Task: estimate the r2SCAN result for CaNiAlSi2 (space group I-4m2) (at the lattice parameters of CaPdAlSi2).
Answer: mean distance to the nearest neighbour 2.602 Å and mean distance from the Ni site to its 4 nearest neighbours 2.477 Å

Task: estimate the r2SCAN result for Ti3TaZn2 (space group P-3m1) (at the lattice parameters of Ti3TaSn2).
Answer: mean distance to the nearest neighbour 2.764 Å and mean distance from the Zn site to its 11 nearest neighbours 2.931 Å

Task: estimate the r2SCAN result for Hf2Pd3Ag (space group P4mm) (+1% uniaxial deformation along [001], cell otherwise fixed).
Answer: mean distance to the nearest neighbour 2.797 Å, shortest distance from Hf to its first shell of neighbours 2.746 Å and longest distance from Hf to its first shell of neighbours 3.092 Å

Q: What does r2SCAN give for NaCuHgGeSSe3 (space group P1) (at the lattice parameters of NaCuHgSnSSe3)?
A: The mean distance to the nearest neighbour is 2.446 Å and the mean distance from the Ge site to its 4 nearest neighbours is 2.385 Å.

Task: estimate the r2SCAN result for IrRh5Ni3 (space group P31m) (at the lattice parameters of Co5IrNi3).
Answer: mean distance to the nearest neighbour 2.460 Å and mean distance from the Rh site to its 12 nearest neighbours 2.522 Å

Q: What does HSE06 give for SrPbLaTaO6 (space group Cm) (at the lattice parameters of BaSrLaTaO6)?
A: The mean distance to the nearest neighbour is 2.137 Å and the mean distance from the Pb site to its 5 nearest neighbours is 2.584 Å.

Task: estimate the r2SCAN result for ordered Ga0.5Al0.5As (space group Pmm2) (at the lattice parameters of GaAlP2).
Answer: mean distance to the nearest neighbour 2.363 Å and mean distance from the As site to its 4 nearest neighbours 2.365 Å

Q: What does r2SCAN give for Cu7In (space group Fm-3m) (on the lattice of Pt7In)?
A: The mean distance to the nearest neighbour is 2.811 Å and the mean distance from the Cu site to its 12 nearest neighbours is 2.811 Å.

Q: What does PBEsol give for LiAlO2 (space group R-3m) (at the lattice parameters of LiRhO2)?
A: The mean distance to the nearest neighbour is 2.061 Å and the mean distance from the Al site to its 6 nearest neighbours is 2.010 Å.

Task: estimate the r2SCAN+D3(BJ) result for Sn3GeS2Se6 (space group P3m1) (+2.4% uniaxial deformation along [1-100], cell otherwise fixed).
Answer: mean distance to the nearest neighbour 2.635 Å, shortest distance from Sn to its first shell of neighbours 2.597 Å and longest distance from Sn to its first shell of neighbours 2.715 Å

Task: estimate the HSE06 result for Li4NI (space group R-3m) (at the lattice parameters of Li4NBr).
Answer: mean distance to the nearest neighbour 2.072 Å and mean distance from the I site to its 6 nearest neighbours 2.662 Å

Q: What does r2SCAN give for Ge2Si3C3 (space group P3m1) (+4.5% shear strain between [11-20] and [1-100])?
A: The mean distance to the nearest neighbour is 1.977 Å and the shortest distance from Si to its first shell of neighbours is 1.890 Å.

Task: estimate the r2SCAN result for BaCuZn2Ga (space group Imm2) (at the lattice parameters of BaAgZn2Ga).
Answer: mean distance to the nearest neighbour 2.762 Å and mean distance from the Cu site to its 4 nearest neighbours 2.620 Å

Task: estimate the HSE06 result for Cd2In2O5 (space group R3m) (at the lattice parameters of Zn2In2O5).
Answer: mean distance to the nearest neighbour 2.062 Å and mean distance from the Cd site to its 4 nearest neighbours 2.086 Å

Task: estimate the r2SCAN result for CdTi (space group P-6m2) (on the lattice of MgTi).
Answer: mean distance to the nearest neighbour 2.935 Å and mean distance from the Cd site to its 12 nearest neighbours 3.073 Å

Task: estimate the r2SCAN result for Cd2AgGaTe4 (space group I-42m) (on the lattice of Mg2AgGaTe4).
Answer: mean distance to the nearest neighbour 2.692 Å and mean distance from the Cd site to its 4 nearest neighbours 2.811 Å

Q: What does r2SCAN+D3(BJ) give for Hf3S3SeTe2 (space group P31m) (+1.12% shear strain between [11-20] and [0001])?
A: The mean distance to the nearest neighbour is 2.629 Å, the shortest distance from Te to its first shell of neighbours is 2.879 Å and the longest distance from Te to its first shell of neighbours is 2.882 Å.

Task: estimate the HSE06 result for Pb2CdSnSe4 (space group R3m) (+1.6% uniaxial deformation along [0001], cell otherwise fixed).
Answer: mean distance to the nearest neighbour 2.945 Å, shortest distance from Sn to its first shell of neighbours 2.959 Å and longest distance from Sn to its first shell of neighbours 3.086 Å

Task: estimate the r2SCAN result for Hf2Cd (space group I4/mmm) (at the lattice parameters of Hf2Sb).
Answer: mean distance to the nearest neighbour 3.048 Å and mean distance from the Cd site to its 10 nearest neighbours 3.077 Å

Task: estimate the r2SCAN result for NaCdPSe4 (space group I-4) (at the lattice parameters of NaCdPS4).
Answer: mean distance to the nearest neighbour 2.333 Å and mean distance from the Se site to its first shell of neighbours 2.205 Å

Task: estimate the r2SCAN result for Ge3TiO8 (space group Pmmm) (at the lattice parameters of Ge3SiO8).
Answer: mean distance to the nearest neighbour 1.849 Å and mean distance from the Ti site to its 6 nearest neighbours 1.891 Å

Q: What does r2SCAN give for RuPSe (space group P21/c) (at the lattice parameters of RuAsSe)?
A: The mean distance to the nearest neighbour is 2.456 Å and the mean distance from the P site to its 4 nearest neighbours is 2.459 Å.

Q: What does r2SCAN give for Pb4SnS4Se (space group R-3m) ((0001) plane strained biaxially by +2%, remaining dimensions unchanged)?
A: The mean distance to the nearest neighbour is 3.018 Å, the shortest distance from Se to its first shell of neighbours is 3.101 Å and the longest distance from Se to its first shell of neighbours is 3.101 Å.

Task: estimate the r2SCAN result for Ca2AgY (space group P4mm) (on the lattice of Ca2MgY).
Answer: mean distance to the nearest neighbour 3.343 Å and mean distance from the Ag site to its 12 nearest neighbours 3.422 Å

Task: estimate the r2SCAN result for Hf2WGa3 (space group R-3m) (at the lattice parameters of Hf2WAl3).
Answer: mean distance to the nearest neighbour 2.778 Å and mean distance from the Ga site to its 6 nearest neighbours 2.639 Å

Task: estimate the r2SCAN result for AgAlCl3Br (space group P1) (at the lattice parameters of AgGaCl3Br).
Answer: mean distance to the nearest neighbour 2.256 Å and mean distance from the Al site to its 4 nearest neighbours 2.193 Å

Task: estimate the PBEsol result for In2GaN3 (space group P-3m1) (at the lattice parameters of Sc2GaN3).
Answer: mean distance to the nearest neighbour 2.174 Å and mean distance from the In site to its 6 nearest neighbours 2.239 Å

Task: estimate the r2SCAN result for ZnBiTe (space group Pmn21) (at the lattice parameters of NiBiTe).
Answer: mean distance to the nearest neighbour 2.608 Å and mean distance from the Zn site to its 6 nearest neighbours 2.678 Å

Task: estimate the PBEsol result for Fe2CoGe (space group P4/mmm) (at the lattice parameters of Fe2SiGe).
Answer: mean distance to the nearest neighbour 2.423 Å and mean distance from the Co site to its 8 nearest neighbours 2.423 Å

Q: What does PBEsol give for La6Cd3In (space group Pmm2) (at the lattice parameters of La6Tl3In)?
A: The mean distance to the nearest neighbour is 3.112 Å and the mean distance from the Cd site to its 9 nearest neighbours is 3.326 Å.

Task: estimate the HSE06 result for Zr4Fe2Pd2Bi3Sb (space group C2) (at the lattice parameters of Zr4Fe2Ni2Bi3Sb).
Answer: mean distance to the nearest neighbour 2.603 Å and mean distance from the Pd site to its 8 nearest neighbours 2.707 Å

Q: What does r2SCAN give for NiCu4 (space group I4/m) (on the lattice of PdCu4)?
A: The mean distance to the nearest neighbour is 2.568 Å and the mean distance from the Ni site to its 12 nearest neighbours is 2.580 Å.